Calculated properties

intermetallic Ca2Au3Bi in P6/mmm by HSE06 hybrid DFT (remark: doubtful) -> density of states within about 0.4 eV of the Fermi level 0.300 states/eV per atom
intermetallic TaWMo5 in I4mm, neutral W vacancy, 35-atom cell by SG4 -> density of states within about 0.4 eV of the Fermi level 0.610 states/eV per atom
IrPt2Ni3Al6 in P4mm, neutral Pt vacancy (next to 8 Al, 1 Ni and 5 Pt), 48-atom cell by DFT-LDA (remark: doubtful: a reported test of magnetic order or of stability may not show what is said of it) -> density of states within about 0.4 eV of the Fermi level 0.369 states/eV per atom
Nb5Te4 (niobium telluride) in I4/m, Nb-site Pb (12-fold site), 1 in 15 by GGA-PBEsol -> density of states within about 0.4 eV of the Fermi level 0.684 states/eV per atom
La4Pt2Pd6Al7Ni in C2, close pair by TM -> density of states within about 0.4 eV of the Fermi level 0.714 states/eV per atom
ordered In0.5Ga0.5S in I4/mcm by HSE06 hybrid DFT -> density of states within about 0.4 eV of the Fermi level 0.069 states/eV per atom
intermetallic TaZn2Ga4 in I4/mmm, neutral interstitial Ga, 28-atom cell by HSE06 hybrid DFT -> density of states within about 0.4 eV of the Fermi level 0.294 states/eV per atom
intermetallic PtAu3 in P-6m2 by HISS (remark: doubtful) -> density of states within about 0.4 eV of the Fermi level 0.325 states/eV per atom
Ba2Nb5O9 in P4/mmm, La substituting for Ba, 1 in 4 by DFT-LDA -> density of states within about 0.4 eV of the Fermi level 0.273 states/eV per atom
Hf2WIrO8 (hafnium tungsten iridium oxide) in Cmm2, neutral W-on-Hf antisite defect (site 1 of 2), 24-atom cell by GGA-PBEsol -> density of states within about 0.4 eV of the Fermi level 0.343 states/eV per atom
intermetallic HfGaAlTl in F222 by BEEF-vdW -> density of states within about 0.4 eV of the Fermi level 0.303 states/eV per atom, energy of mixing from HfGaAl2 and HfGaTl2 in the I4/mmm structure 48.42 meV/atom
L12 VRh3, vanadium-site Mo, 1 in 8 by N12 -> density of states within about 0.4 eV of the Fermi level 0.846 states/eV per atom